{"compound": "amorphous Al2O3 on amorphous InGaZnO4", "system": "O atom (bonded to 3 Al at 1.77 to 2.00 Å; 2.2 Å from the defect's centre; 5.4 Å into the amorphous Al2O3 from the other interface) at an O vacancy (charge +2; 5.1 Å into the amorphous Al2O3 from the interface) in a stack", "method": "PBEsol ΔSCF on HSE06 geometries", "remark": "atoms' shifts narrowly missed their lab check; one small model of the interface; includes a wider rearrangement of the stack", "defect-induced shift in the O 1s binding energy of the same atom [eV]": 0.95, "initial-state component of the O 1s CLS vs. the same atom in the defect-free cell [eV]": 1.14, "final-state term of ΔE_B(O 1s) relative to the same atom in the defect-free model [eV]": -0.19}
{"compound": "HfO2 capping SiO2 on Si(001) (model 2)", "system": "O atom (bonded to 2 Si at 1.63 to 1.64 Å with an angle of 149°; 2.0 Å from the defect's centre; at the Si/SiO2 interface at the channel's upper face) at a Si dangling bond (backed by two Si and one O) with added F (charge 0; 0.1 Å into the amorphous SiO2 from the Si/SiO2 interface at the channel's upper face) in a stack", "method": "HSE06 ΔSCF", "remark": "atoms' shifts narrowly missed their lab check; one small model of the interface", "shift in the oxygen 1s binding energy from its average in the interior of the amorphous SiO2 on the channel's upper face in the structure without the defect [eV]": -1.03}
{"compound": "monoclinic HfO2(001) between TaN(001) electrodes", "system": "O atom (bonded to 1 Al at 1.81 Å and 2 Hf at 1.96 to 2.12 Å; bonded to the added Al; 2.0 Å into the monoclinic HfO2(001) from the electrode's outer plane) at Al on Ta's site (0.3 Å outside the electrode's outer plane) in a stack", "method": "LAK ΔSCF on r2SCAN geometries", "remark": "atoms' shifts narrowly missed their lab check; one small model of the interface; the stack has a lower, rebuilt form; includes a wider rearrangement of the stack", "defect-induced shift in the O 1s binding energy of the same atom [eV]": 1.00}
{"compound": "Mo(110) (clean surface)", "system": "O atom (bonded to C and Ti) of intact adsorbed Ti(OiPr)4, adsorbed at an areal density of 0.65/nm²", "method": "r2SCAN ΔSCF on r2SCAN+rVV10 geometries", "remark": "not checked against measurements; the hole is probably overscreened in this small cell; a charge-transfer final state, so the main line may lie higher", "core-level O 1s binding-energy shift (relative to O bonded to C and Ti in gaseous Ti(OiPr)4, after adding the adsorbate-free surface's work function) [eV]": -0.11, "final-state (screening) part of the O 1s shift (relative to O bonded to C and Ti in gaseous Ti(OiPr)4, after adding the adsorbate-free surface's work function) [eV]": -1.95}
{"compound": "Hf0.5Zr0.5O2/SiO2 on Si(001)", "system": "O atom (bonded to 2 Si at 1.63 to 1.65 Å with an angle of 166°; 4.7 Å from the defect's centre; 2.6 Å into the amorphous SiO2 from the Si/SiO2 interface at the channel's lower face) at an O vacancy (charge 0; 0.9 Å into the amorphous Hf0.5Zr0.5O2 from the SiO2/Hf0.5Zr0.5O2 interface nearest the channel's lower face) in a stack", "method": "r2SCAN ΔSCF on HSE06 geometries", "remark": "atoms' shifts narrowly missed their lab check; one small model of the interface", "defect-induced shift in the O 1s binding energy of the same atom [eV]": -0.21}
{"compound": "amorphous Al2O3 on amorphous In3GaZn2O8", "system": "O atom (bonded to 1 H at 0.97 Å and 2 In at 2.10 to 2.15 Å; bonded to the added H; 1.1 Å into the amorphous In3GaZn2O8 from the interface) at an O vacancy with added 2 H (charge +4; 2.3 Å into the amorphous In3GaZn2O8 from the interface) in a stack", "method": "HSE06 ΔSCF", "remark": "atoms' shifts narrowly missed their lab check; one small model of the interface; includes a wider rearrangement of the stack; an unsure alignment; the passivant doesn't stay bonded at the defect; the defect has rebonded away from its first site", "defect-induced shift in the O 1s binding energy of the same atom [eV]": 2.89}
{"compound": "hydroxylated hexagonal (wurtzite) ZnO(10-10) with terminal OH at 3.0, bridging OH at 3.0 and H2O at 3.0 per nm²", "system": "O atom (in C5H7O2; bonded to C, and to Zn of the surface; one of 2 alike) of reacted acetylacetone (enol) (split into C5H7O2 (on Zn) and H (on O)), adsorbed at an areal density of 0.75/nm²", "method": "PBEsol ΔSCF on r2SCAN+rVV10 geometries", "remark": "not checked against measurements; other products may be lower", "O 1s binding energy minus that of O bonded to C in gaseous acetylacetone [eV]": -1.36}
{"compound": "amorphous ZrO2 on amorphous Al2O3", "system": "O atom (bonded to 3 Zr at 2.12 to 2.25 Å; 2.8 Å from the defect's centre; 4.2 Å into the amorphous ZrO2 from the interface) at an O vacancy (charge 0; 5.5 Å into the amorphous ZrO2 from the interface) in a stack", "method": "r2SCAN ΔSCF on HSE06 geometries", "remark": "atoms' shifts narrowly missed their lab check; one small model of the interface", "O 1s CLS vs. mean BE inside defect-free a-ZrO2 [eV]": -0.28}
{"compound": "hydroxylated α-Al2O3(0001), with 15.3 bridging OH per nm²", "system": "O atom (in Cl3HOW; bonded to H and W; accepting an H bond from O) of the adsorbed product of the step O-WCl4* + H2O → O-WCl3(OH)* + HCl (earlier: WCl5 binds at O-H and loses Cl as HCl), coverage 0.73 per nm²", "method": "PBEsol ΔSCF on r2SCAN+rVV10 geometries", "remark": "not checked against measurements; the product may have lower forms", "O 1s CLS relative to O coordinated to 2 H in an isolated H2O molecule [eV]": -4.34}
{"compound": "amorphous In-Ga oxide (In:Ga = 1:1)", "system": "O atom (neighbours Ga at 2.01 Å (which has 5 O), In at 2.12 Å (5 O), In at 2.16 Å (5 O), In at 2.32 Å (5 O); 2.4 Å from the defect) at an O vacancy (charge +2; the missing O was bonded to 1 In and 2 Ga; nearest metals Ga at 1.9 Å, Ga at 2.1 Å, In at 2.4 Å, In at 3.4 Å and In at 3.6 Å)", "method": "HSE06 ΔSCF on r2SCAN geometries", "remark": "not checked against measurements; a learned potential made the glass; without the cell's charged background, about 0.2 eV higher per unit of positive charge", "ΔBE(O 1s) relative to the O mean in the defect-free film [eV]": 0.80}
{"compound": "amorphous In-Ga-Zn oxide (In:Ga:Zn = 1:3:6)", "system": "O atom (neighbours Zn at 1.95 Å (which has 4 O), Ga at 1.96 Å (3 O), Zn at 1.98 Å (4 O), In at 2.21 Å (5 O); 3.21 Å from the defect) at an O vacancy (charge 0; the missing O was bonded to 1 Ga and 2 Zn; nearest metals Zn at 1.3 Å, Ga at 1.6 Å, Ga at 2.8 Å, Zn at 2.9 Å and Zn at 3.4 Å)", "method": "r2SCAN ΔSCF", "remark": "not checked against measurements; a learned potential made the glass", "ΔBE(O 1s) relative to the O mean in the defect-free film [eV]": 0.04}
{"compound": "amorphous Ga-Zn-O with Ga:Zn = 1:5", "system": "O atom (of those within 4 Å) whose 1s level changes most at an O vacancy (charge +2)", "method": "LAK ΔSCF on r2SCAN geometries", "remark": "not checked against measurements; a learned potential made the glass; without the cell's charged background, about 0.2 eV higher per unit of positive charge; some sites include a lasting rearrangement of the glass", "O 1s XPS binding-energy shift from the element's average in the defect-free film (mean over the 7 sites 4-fold coordinated by Zn) [eV]": 0.50}